Q: What does r2SCAN give for an In atom (bonded to 6 O; 3.85 Å from the defect) at an O vacancy (charge +2; the missing O was bonded to 3 Ga; nearest metals Ga at 2.1 Å, Ga at 2.3 Å, Ga at 2.7 Å, Ga at 2.7 Å and Ga at 3.8 Å) in amorphous In-Ga-O with In:Ga = 1:5 (remark: such values missed their lab check, which had only other elements; a learned potential made the glass)?
A: The ¹¹⁵In NMR quadrupolar coupling parameter C_Q is -230 MHz and the quadrupole asymmetry parameter η is 0.21.

Task: estimate the r2SCAN with semicore states result for an In atom (bonded to 6 O at 2.05 to 2.31 Å) in amorphous In-Ga oxide (In:Ga = 3:1) (defect-free, quenched sample 7) (remark: such values missed their lab check, which had only other elements; a learned potential made the glass).
Answer: ¹¹⁵In NMR quadrupolar coupling parameter C_Q 272 MHz